Crystal, Symmetry, System, Theory, Remark, Result
wurtzite Al0.75Sc0.25N with P on 2.08% of the anion sites, -, "stress-free, one quasi-random Al36Sc12PN47 cell, single domain", PBEsol, the same calculation in r2SCAN+rVV10 missed its lab check, "piezoelectric charge constant d33 17.1 pm/V; piezoelectric charge constant d31 -6.3 pm/V; piezoelectric charge constant d15 -2.7 pm/V; clamped-film piezoelectric coefficient d33,f along c 10.27 pm/V"
a-InGaZnO4 at a low density of 5.24 g/cm³, -, "O atom (bonded to 2 In and 1 Zn at 1.94 to 2.16 Å), quenched sample no. 4, free of defects", r2SCAN, such values missed their lab check; a learned potential made the glass, C_Q(¹⁷O) 3.45 MHz; electric field gradient asymmetry parameter 0.64
"Si-O bond breaking by H2O, with assistance from H2SO4, in the water-solvated Si(OH)3-OSi(OH)3 cluster model of SiO2", -, "3 more waters included explicitly, 1 mol dm⁻³ etchant with its components already associated, proceeds associatively", PBE0-D3(BJ)/SMD//B3LYP-D4, "this method missed its lab check; in ωB97M-V/SMD it lies below a neighboring minimum, so is no barrier from that side", "first transition-state free energy referenced to the reactants at infinite separation (silicon–oxygen bond formation, 25 °C) 55.0 kJ mol⁻¹"
amorphous In-Ga-Zn oxide (In:Ga:Zn = 1:4:1), -, "Ga atom (bonded to 4 O; 3.88 Å from the defect) at interstitial H (charge +1; as a hydroxyl; nearest metals In at 2.5 Å, In at 2.7 Å, Ga at 3.0 Å, In at 3.2 Å and In at 3.3 Å)", r2SCAN, "not checked against measurements; a learned potential made the glass; without the cell's charged background, about 0.2 eV higher per unit of positive charge; with the core hole its sign may differ", "initial-state gallium 1s core-electron binding energy minus its mean value in the film without defects 0.19 eV; Ga 1s BE shift (initial state only, same atom, defective minus pristine) 0.01 eV"
bare W(110) slab, -, "(cyclopentadienyl)tris(dimethylamido)hafnium adsorbed on a full inhibitor layer of aniline (bound by aniline → C6H6N* + ½ H2; 2.0 per nm²), 10 Pa gas pressure, 1.48 nm² cell", transition-state theory on r2SCAN+rVV10, not checked against measurements; its electronic state is in doubt; with estimated vibrations, "log10(equilibrium coverage) of the molecularly adsorbed species at 250 °C, as a fraction of sites and with reactions neglected -5.4"
gaseous Co(acac)3⁺, -, "doublet, cation of: tris(acetylacetonato)cobalt", ωB97X-D3(BJ), -, zero-point vibrational energy 9.340 eV
Ba-doped monoclinic ZrO2 (P21/c) with Ba on 9.38% of cation sites and charge-compensating vacancies on 4.69% of O sites, -, "fully relaxed Zr29Ba3O61 supercell, one special quasi-random structure", r2SCAN, not checked against measurements; the polar phase is strongly distorted, energy referenced to the polar Pca21 structure 0.6 meV per formula unit
OH-terminated α-Al2O3(0001) with a bridging-OH coverage of 15.3 per nm², -, "reaction O-H* + O-SiH2(NHtBu)* → (O)2SiH2* + tBuNH2 (later ligand exchange; following O-H* + SiH2(NHtBu)2 → O-SiH2(NHtBu)* + tBuNH2; the grafted Si is bonded to one O of the surface), 1.37 nm² supercell", transition-state theory on rev-vdW-DF2//r2SCAN+rVV10, r2SCAN+rVV10 missed its lab check on barriers; a higher saddle may lie on the way, log10 of k in 1/s for the activated step at a temperature of 100 °C 3.0; log10 of k in 1/s for the activated step at a temperature of 200 °C 4.9; log10 of k in 1/s for the activated step at a temperature of 300 °C 6.2; log10 of k in 1/s for the activated step at a temperature of 400 °C 7.1
amorphous oxide of In and Ga in the atomic ratio 1:2, -, "O atom (neighbours Ga at 1.92 Å (which has 6 O), In at 2.08 Å (6 O), In at 2.13 Å (5 O); 3.02 Å from the defect) at interstitial H (charge -1; as H on metal; nearest metals In at 1.8 Å, Ga at 2.1 Å, Ga at 3.1 Å, Ga at 3.4 Å and Ga at 3.7 Å)", r2SCAN ΔSCF, "not checked against measurements; a learned potential made the glass; usually not the lowest form at this charge; without the cell's charged background, about 0.2 eV higher per unit of positive charge", O 1s core-level binding energy shift relative to the O average in the defect-free film -1.30 eV
"MeOH adsorbed on hydroxylated monoclinic HfO2(001), with 7.6 bridging OH per nm²", -, "undissociated, 0.95 molecules/nm²", r2SCAN+rVV10, -, "Bader charge on the adsorbate (net, positive for electron loss) 0.02 e; adsorption-induced vacuum level shift -0.54 eV"
InAs (space group F-43m) doped with 5.6×10²⁰ cm⁻³ Se occupying 3.12% of the As sublattice, -, "periodically arranged neutral impurities, cell dimensions from r2SCAN+rVV10 for the undoped crystal, no spin-orbit interaction", r2SCAN, not checked against measurements, "Fermi-surface band velocity as a fraction of the undoped band's, corrected for folding by the dopant superlattice 0.99; band-unfolding weight on the Fermi surface 95 %; contribution of selenium orbitals to the band on the Fermi surface (FS) 1.7 %; contribution of the replaced host atom to the band at the Fermi surface before doping 1.1 %"
ruthenium metal (Ru), P6_3/mmc, Sn_Ru center, r2SCAN + defect scattering theory, -, "orientationally averaged specific residual resistivity (dilute limit) 7.90 μΩ cm per at.%; specific residual resistivity along the a axis (dilute limit) 8.49 μΩ cm per at.%; out-of-plane (c-axis) residual resistivity per at.%, dilute limit 6.71 μΩ cm per at.%"
"Hf0.75Zr0.25O2 in the polar orthorhombic phase (space group Pca2_1, No. 29) with uncompensated V_O on 3.12% of O sites", -, "zero stress, single Hf24Zr8O62 SQS, single domain, axis 1 ∥ long axis, axis 3 ∥ P (fluorite reference)", PBEsol, not checked against measurements, piezoelectric tensor component e33 -1.71 C m⁻²; piezoelectric tensor component e31 -1.40 C m⁻²; piezoelectric tensor component e32 -1.46 C m⁻²; piezoelectric tensor component e15 -0.21 C m⁻²; piezoelectric tensor component e24 0.69 C m⁻²
diamond cubic silicon, -, "S_Si–Al_Si, charge 0, spin 1/2, about Cs symmetry, nucleus: Al with 3 Si at 2.41 to 2.42 Å and 1 S at 2.43 Å, part of the defect, 4.07 Å from the atom with the most spin", HSE06, the isotropic part lacks core polarization, a_iso(²⁷Al) 0.32 MHz; ²⁷Al dipolar hyperfine coupling b (A_∥ = a_iso + 2b) 1.02 MHz
In2Ir, Fddd, "relaxed using the r2SCAN functional, a the shortest axis and c the longest", PBEsol, -, ⟨v_F⟩ 5.77 ×10⁵ m/s
amorphous HfO2/amorphous SiO2 heterostructure, -, Hf atom (bonded to 6 O at 1.95 to 2.36 Å and 1 F at 2.09 Å; bonded to the added F; 1.4 Å into the amorphous HfO2 from the interface) at an O vacancy with added F (charge -1; 1.6 Å into the amorphous HfO2 from the interface) in a stack, HSE06, one small model of the interface; includes a wider rearrangement of the stack; atoms move off their sites, IAO-derived net atomic charge q(Hf) in the ground state 1.58 e
gas-phase dissociative ionization e⁻ + SnH2(NCMe) → SnH2 + MeCN⁺ + 2 e⁻, -, NCMe: acetonitrile, PBE0-D3(BJ)//ωB97X-D3(BJ), not checked against measurements, thermochemical threshold at 0 K 12.42 eV
copper (Cu), Fm-3m, "W_Cu-C_i pair, 108-site cell, d_pair = 1.90 Å, 4 host neighbors in common, CN(C–Cu) = 5", r2SCAN, not checked against measurements, binding energy (positive for attraction) 1.232 eV
Ir(111) (clean surface), -, "surface Ir atom (bonded to 9 Ir, and to O of the adsorbate; level with the adsorbate-free surface's top heavy atom; one of 2 alike) beside intact adsorbed CF3COOH, coverage 0.98 × 10¹⁴ cm⁻²", r2SCAN+rVV10, -, minimum bond distance r_min(Ir–Ir) 2.65 angstrom; Ir-Ir bond length (max) 2.79 angstrom; bond length between surface Ir and adsorbate O 2.18 angstrom
aqueous-phase reaction of HF plus H3PO4 with the low-k SiCOH model cluster Si(CH3)3–OSiH3 that breaks the Si–O bond, -, "3 more waters included explicitly, 1 mol dm⁻³ etchant with its components already associated, proceeds directly with no adduct", PBE0-D3(BJ)/SMD//B3LYP-D4, this method missed its lab check, "effective activation Gibbs energy at 25 °C (maximum rise above the lowest preceding minimum, reactants included) 100.1 kJ mol⁻¹; log10(k_Eyring/s⁻¹) per bond at 25 °C with 1 mol/L pre-associated etchant -4.7"
parallel WSe2 bilayer whose stacking order changes from AbA BcB to AbA CaC as one layer slides over the other, -, "at 2 GPa vertical pressure, sites listed from the bottom up, capitals for anions", rev-vdW-DF2, the same calculation in r2SCAN+rVV10 missed its lab check; sensitive to the choice of valence shells, shear domain wall width (Frenkel-Kontorova model) 3.04 nm
intermediate of the gas-phase silylation Rh(acac)(cod) + SiH4 → Rh(SiH3)(cod) + Hacac, -, "singlet, whose only reacting bonds are the old Rh-O and the new Rh-Si; Hacac: acetylacetone (enol), acac: acetylacetonate, cod: 1,5-cyclooctadiene", PBE0-D3(BJ)//ωB97X-D3(BJ), not checked against measurements, "H_rel (298 K, separated reactants as zero) 17.8 kJ mol⁻¹"
bare Co(0001), -, "reaction AlMe2(OiPr) → C5H12AlO* + H* (by C-H scission; AlMe2(OiPr) = isopropoxodimethylaluminium), 0.84 nm² cell", rev-vdW-DF2//r2SCAN+rVV10, not checked against measurements, "E(adsorbed products) − E(separated reactants), with the surface annealed -2.23 eV"
the gas-phase dissociation LaS⁻ → La + S⁻, -, -, ωB97M-V//ωB97X-D3(BJ), "not checked against measurements; includes a large, rough spin-orbit shift; an atom's spin-orbit lowering may be too small", reaction energy for dissociation at 0 K 4.85 eV